crystal & system & theory & remark & ω$_{max}$ of H (harmonic) [cm⁻¹] & Bader net charge on hydrogen [e] \\
\hline
substitutional H on an O site (H_O) in amorphous InGaZnO$_4$ quenched at 270 K/ps & one H–Zn bond (1.65 Å) and one H–Ga bond (1.80 Å), first O neighbour of H at 2.48 Å, defect in the +1 charge state & r2SCAN meta-GGA & a learned potential made the glass; this method's wavenumbers just missed their lab check & 1646 & -0.46 \\